First-principles data

According to HSE06 hybrid DFT, O_i near the a-HfO₂/a-In₃GaZn₂O₈ interface (within the a-In₃GaZn₂O₈ film, 4.3 Å away from interface no. 2, (2 In, 2 Zn)-coordinated at net charge +2, (3 In, 1 Zn)-coordinated at net charge -2) (remark: one site in one model; shallow levels aren't counted; includes a wider rearrangement of the stack; the defect moves or rebonds away from this site; its depth differs with its charge) has a preferred charge state for a Fermi level at the valence band top of amorphous In₃GaZn₂O₈ of 2 e and a q at E_F = E_CBM of amorphous In₃GaZn₂O₈ of -2 e. According to HSE06 hybrid DFT, substitutional nitrogen (N_O) near the interface in an amorphous Al₂O₃-on-In₃GaZn₂O₈ stack, both layers amorphous (mixed Al/Ga/In coordination (1/1/1), 0.1 Å inside a-In₃GaZn₂O₈ from interface 1) (remark: one site in one model; shallow levels aren't counted; includes a wider rearrangement of the stack; a more oxidized form may be more stable; its depth differs with its charge) has a preferred charge state for a Fermi level at the valence band top of amorphous In₃GaZn₂O₈ of 5 e and a q at E_F = E_CBM of amorphous In₃GaZn₂O₈ of -1 e.